First-principles data

At the RPBE//rev-vdW-DF2 level, the reaction 3 AlH3(N(CH3)3)(g) + IrF6(g) → Ir(s) + 3 AlHF2(g) + 3 N(CH3)3(g) + 3 H2(g) (remark: this method missed its lab check, putting depositions too far uphill) shows an electronic energy of reaction of -12.83 eV, a ΔG at 200 °C with each gas at 1 bar of -16.50 eV, a ΔG at 300 °C with each gas at 1 bar of -17.20 eV and a ΔG at 400 °C with each gas at 1 bar of -17.91 eV.
At the HSE06 on r2SCAN geometries level, an O atom (bonded to 1 In and 2 Ga; 3.47 Å from the defect) at interstitial H (charge -1; as a hydroxyl; nearest metals Ga at 2.5 Å, In at 2.7 Å, In at 2.9 Å, In at 2.9 Å and In at 3.0 Å) in amorphous 3:2:1 indium-gallium-zinc oxide (remark: such values missed their lab check; a learned potential made the glass; it may ionize in a larger cell; metals trap two of the electrons, and in HSE06 such forms are almost never as stable as charge +1; includes a lasting rearrangement of the glass) shows a ¹⁷O quadrupole coupling C_Q (eQV_zz/h) of -4.43 MHz.
At the PW6B95-D3(BJ)//ωB97X-D3(BJ) (ωB97X-V for some structures) level, the product complex of the gas-phase ligand exchange Mo(N(CH3)2)4 + Al(CH3)3 → Mo(N(CH3)2)3(CH3) + Al(N(CH3)2)(CH3)2 (singlet) (remark: not checked against measurements; spin-contaminated) shows an enthalpy relative to the separated reactants at 298 K of -102.7 kJ/mol.
According to r2SCAN+rVV10, the band of the bend of SiH bonded to three Si (2 modes per cell) at the reacting site after the step SiH3Cl(g) → SiH2Cl* + H* (at neighbouring atoms of two dimers in one row (bare Si and bare Ge)) on clean Si(001)-2×1 (2.4 nm² cell) (remark: the product may have lower forms) has an ω$_{harm}$ (intensity-weighted mean) of 624 cm-1 and a harmonic freq. (deuterated, H → D) of 458 cm-1.
At the DFT (r2SCAN) level, Ir diffusing by the vacancy mechanism in trigonal NNb$_{2}$ (space group P$\bar{3}$1m) (occupying the Nb lattice site, associated with a missing Nb atom) shows a Bader charge of Ir in the lowest-energy configuration of -0.48 e, an Ir magnetic moment in the lowest-energy configuration of 0 μB, a relaxation volume Ω$_{rel}$ of the lowest-energy state of -6.4 Å³ and a shortest Ir–N interatomic distance in the most stable configuration of 2.07 Å.
At the transition-state theory on rev-vdW-DF2//r2SCAN+rVV10 level, the ligand transfer F* + BCl3 → Cl* + BFCl2, which hands Cl to a top Al atom (originally bonded to 5 F) on (11$\bar{2}$0)-oriented α-AlF$_{3}$ (lateral cell area of 1.39 nm²) (remark: r2SCAN+rVV10 missed its lab check on barriers; a lower path may exist; the products lie above the transition state) shows a log10 k (k in s⁻¹) at 150 °C, starting from the adsorbed state of 9.7, a log10 k (k in s⁻¹) at 250 °C, starting from the adsorbed state of 10.5 and a log10 k (k in s⁻¹) at 350 °C, starting from the adsorbed state of 11.0.
According to optB86b-vdW on r2SCAN geometries, dissolved Cu in cubic Ni$_{3}$Si (space group Pm$\bar{3}$m) (element-rich limits at μ$_{i}$ = μ$_{i}$(pure element) or where a vacancy formation energy reaches zero, other compounds neglected) (remark: not checked against measurements) has an equilibrium interstitial diffusion activation energy Q in the Ni-rich limit, measured from its lowest-energy site of 3.63 eV and an equilibrium interstitial diffusion activation energy Q in the Si-rich limit, measured from its lowest-energy site of 4.22 eV.
According to r2SCAN+rVV10//rev-vdW-DF2, the reaction (CH3)2NNH2* → CH3N(CH2)NH2* + H* on Rh(111) precovered with 1.9 (Cp) per nm² (1.57 nm² cell) (remark: the same calculation in rev-vdW-DF2 missed its lab check on clean surfaces' barriers; any barrier to entering the layer is left out; the slab's lower magnetic state isn't used) has an E$_{a}$,app (from the gas-phase reactant) of -0.78 eV.
According to PBE0-D3(BJ)//ωB97X-D3(BJ), the exit-channel complex of the gas-phase RhH$_{2}$Cl + BH$_{3}$ → RhH$_{3}$ + BH$_{2}$Cl ligand exchange (2S+1 = 1) (remark: not checked against measurements) has an enthalpy relative to the separated reactants at 298 K of -197.5 kJ/mol.
According to LAK on r2SCAN geometries, an O atom (bonded to 1 In, 1 Ga and 2 Zn; 2.70 Å from the defect) at an O vacancy holding one H (charge -1; as H on metal; the missing O was bonded to 3 In and 1 Zn; nearest metals Zn at 2.1 Å, In at 2.3 Å, In at 2.5 Å, In at 2.5 Å and In at 2.8 Å) in amorphous InGaZnO4 of low density (5.53 g/cm³) (remark: such values missed their lab check; a learned potential made the glass; it may ionize in a larger cell; metals trap two of the electrons, and in HSE06 such forms are almost never as stable as charge +1) has a ¹⁷O quadrupole coupling C_Q (eQV_zz/h) of 2.09 MHz.
At the r2SCAN+rVV10 level, a C atom (bonded to H, 2 C and Co; one of 5 alike) of intact adsorbed CoCp(CO)2 on pristine MgO (100) facet (adsorbate coverage of 0.71 per nm²) shows a C–H bond length of 1.08 Å, a shortest C–C bond of 1.40 Å, a C-C bond length (max) of 1.44 Å, a C–Co bond length of 2.09 Å and a height h above the top non-H atom of the adsorbate-free slab of 5.1 Å.
At the rev-vdW-DF2 with HSE06 band edges level, Ca on Sb's site in orthorhombic Sb2Se3 (space group Pnma) (on the 4c site with 6 Se neighbours at a mean 2.95 Å, with the pure elements as reservoirs) (remark: not checked against measurements) shows an energy of defect formation with the Fermi level at the gap centre of -3.29 eV and a most stable charge state with the Fermi level at midgap of -1 e.